{"compound": "a-CaMgSi2O6", "system": "reaction Mg-O + NH3 → Mg-NH2 + H-O of one molecule with one Mg-O bond, at one 2.1 Å bond picked for a low transition state, with the attacked Mg bonded to 5 O, and the leaving O to 1 Si, 2 Mg and 1 Ca at angles of 94°, 96° and 163° to the bond, at the transition state", "method": "r2SCAN+rVV10", "remark": "a learned potential made the glass; other bonds change too", "wavenumber of the imaginary mode with the remaining glass immobilised [cm⁻¹]": 98, "d(Mg–O) between the attacked and leaving atoms [Å]": 2.99, "internuclear distance r between the attacked magnesium and the nitrogen of the attacking molecule [Å]": 2.09, "N(molecule)–H(transferred) distance [Å]": 1.55, "O···H distance (leaving atom to transferred atom) [Å]": 1.09}